Task: estimate the DFT-r2SCAN result for an O atom (bonded to 2 Ga; to 3 Ga without the defect; 2.49 Å from the defect) at an O vacancy (charge +2; the missing O was bonded to 2 Ga; nearest metals Ga at 2.5 Å, Ga at 2.9 Å, Ga at 3.2 Å, Ga at 3.4 Å and Ga at 3.6 Å) in amorphous Ga2O3 (remark: such values missed their lab check; a learned potential made the glass; includes a lasting rearrangement of the glass).
Answer: quadrupole coupling C_Q of ¹⁷O 5.52 MHz and field-gradient asymmetry η 0.48

Task: estimate the LAK on r2SCAN geometries result for an O atom (neighbours Ga at 1.85 Å (which has 5 O), In at 2.09 Å (5 O), In at 2.12 Å (4 O); 2.53 Å from the defect) at an O vacancy holding one H (charge +1; as H on metal; the missing O was bonded to 2 In, 1 Ga and 1 Zn; nearest metals In at 2.0 Å, In at 2.1 Å, Ga at 2.7 Å, Zn at 2.9 Å and Zn at 3.0 Å) in amorphous mixed oxide of indium, gallium and zinc in the atomic proportions 3:2:1 (remark: such values missed their lab check; a learned potential made the glass).
Answer: quadrupole coupling C_Q of ¹⁷O 4.71 MHz and field-gradient asymmetry η 0.05

Task: estimate the HSE06 on r2SCAN geometries result for an O atom (bonded to 3 In; 3.90 Å from the defect) at an O vacancy (charge +2; the missing O was bonded to 2 In and 1 Ga; nearest metals Ga at 2.0 Å, In at 2.2 Å, In at 2.6 Å, In at 3.0 Å and Ga at 3.4 Å) in amorphous In-Ga oxide (In:Ga = 2:1) (remark: such values missed their lab check; a learned potential made the glass).
Answer: quadrupole coupling C_Q of ¹⁷O 4.49 MHz

Task: estimate the DFT-r2SCAN result for an O atom (bonded to 1 In and 2 Ga; to 2 In and 1 Ga without the defect; 2.67 Å from the defect) at interstitial H (charge -1; as H on metal; nearest metals Ga at 1.8 Å, In at 2.1 Å, In at 2.4 Å, In at 3.3 Å and Ga at 3.5 Å) in indium gallium oxide (amorphous, 1 In per 2 Ga) (remark: such values missed their lab check; a learned potential made the glass; usually not the lowest form at this charge; includes a lasting rearrangement of the glass).
Answer: quadrupole coupling C_Q of ¹⁷O 5.79 MHz and field-gradient asymmetry η 0.21

Q: What does r2SCAN with semicore states give for an O atom (bonded to 3 Ga at 1.84 to 1.97 Å) in amorphous In-Ga oxide (In:Ga = 1:5) (defect-free, quenched sample 8) (remark: such values missed their lab check; a learned potential made the glass)?
A: The quadrupole coupling C_Q of ¹⁷O is 7.05 MHz.

Q: What does DFT-r2SCAN give for an O atom (bonded to 1 Ga and 2 Zn; 3.55 Å from the defect) at an O vacancy (charge +2; the missing O was bonded to 2 Ga and 1 Zn; nearest metals Ga at 2.0 Å, Ga at 2.1 Å, Zn at 2.5 Å, Ga at 3.3 Å and Ga at 3.4 Å) in gallium zinc oxide (amorphous, 1 Ga per 1 Zn) (remark: such values missed their lab check; a learned potential made the glass)?
A: The quadrupole coupling C_Q of ¹⁷O is 5.04 MHz and the field-gradient asymmetry η is 0.14.

Task: estimate the LAK on r2SCAN geometries result for an O atom (bonded to 2 Ga and 1 Zn; 3.99 Å from the defect) at interstitial H (charge -1; as H on metal; nearest metals Zn at 1.6 Å, Zn at 1.8 Å, Ga at 3.2 Å, Ga at 3.4 Å and Zn at 3.5 Å) in amorphous Ga-Zn oxide (Ga:Zn = 1:2) (remark: such values missed their lab check; a learned potential made the glass; usually not the lowest form at this charge; includes a lasting rearrangement of the glass).
Answer: quadrupole coupling C_Q of ¹⁷O 5.79 MHz

Task: estimate the HSE06 on r2SCAN geometries result for an O atom (bonded to 1 Ga and 2 Zn; to 1 Ga and 3 Zn without the defect; 2.78 Å from the defect) at interstitial H (charge -1; as H on metal; nearest metals Zn at 1.6 Å, Ga at 1.7 Å, Ga at 3.1 Å, Zn at 3.2 Å and Zn at 3.4 Å) in gallium zinc oxide (amorphous, 1 Ga per 5 Zn) (remark: such values missed their lab check; a learned potential made the glass; usually not the lowest form at this charge).
Answer: quadrupole coupling C_Q of ¹⁷O 4.44 MHz

Q: What does DFT-r2SCAN give for an O atom (bonded to 1 Ga and 2 Zn; 2.85 Å from the defect) at interstitial H (charge -1; as H on metal; nearest metals Zn at 1.7 Å, Zn at 1.7 Å, Ga at 2.5 Å, Ga at 3.1 Å and Ga at 3.3 Å) in gallium zinc oxide (amorphous, 2 Ga per 1 Zn) (remark: such values missed their lab check; a learned potential made the glass; usually not the lowest form at this charge; includes a lasting rearrangement of the glass)?
A: The quadrupole coupling C_Q of ¹⁷O is 4.94 MHz and the field-gradient asymmetry η is 0.19.

Q: What does DFT-r2SCAN give for an O atom (bonded to 2 In and 1 Zn; 2.28 Å from the defect) at an O vacancy holding one H (charge -1; as H on metal; the missing O was bonded to 2 In and 1 Ga; nearest metals In at 1.6 Å, Ga at 2.4 Å, In at 2.4 Å, Ga at 2.8 Å and Zn at 3.1 Å) in amorphous mixed oxide of indium, gallium and zinc in the atomic proportions 2:3:1 (remark: such values missed their lab check; a learned potential made the glass; metals trap two of the electrons, and in HSE06 such forms are almost never as stable as charge +1)?
A: The quadrupole coupling C_Q of ¹⁷O is 3.19 MHz and the field-gradient asymmetry η is 0.81.

Q: What does LAK on r2SCAN geometries give for an O atom (bonded to 2 Ga and 1 Zn; 3.77 Å from the defect) at interstitial H (charge +1; as a hydroxyl; nearest metals Ga at 2.5 Å, Ga at 2.5 Å, Ga at 2.8 Å, Zn at 3.1 Å and Zn at 3.3 Å) in gallium zinc oxide (amorphous, 5 Ga per 1 Zn) (remark: such values missed their lab check; a learned potential made the glass)?
A: The quadrupole coupling C_Q of ¹⁷O is 5.65 MHz.

Task: estimate the DFT-r2SCAN result for an O atom (bonded to 1 In, 1 Ga and 2 Zn; 3.64 Å from the defect) at an O vacancy holding one H (charge -1; as H on metal; the missing O was bonded to 1 In and 3 Zn; nearest metals Zn at 2.0 Å, Zn at 2.2 Å, In at 2.2 Å, Zn at 2.4 Å and Zn at 3.2 Å) in amorphous In-Ga-Zn oxide (In:Ga:Zn = 2:1:3) (remark: such values missed their lab check; a learned potential made the glass; it may ionize in a larger cell; metals trap two of the electrons, and in HSE06 such forms are almost never as stable as charge +1).
Answer: quadrupole coupling C_Q of ¹⁷O -2.36 MHz and field-gradient asymmetry η 0.27

Q: What does LAK on r2SCAN geometries give for an O atom (bonded to 3 Ga; 3.25 Å from the defect) at interstitial H (charge +1; as a hydroxyl; nearest metals Ga at 2.5 Å, Ga at 2.6 Å, Ga at 2.6 Å, Ga at 3.1 Å and Ga at 3.2 Å) in amorphous mixed oxide of indium, gallium and zinc in the atomic proportions 1:4:1 (remark: such values missed their lab check; a learned potential made the glass)?
A: The quadrupole coupling C_Q of ¹⁷O is 5.94 MHz.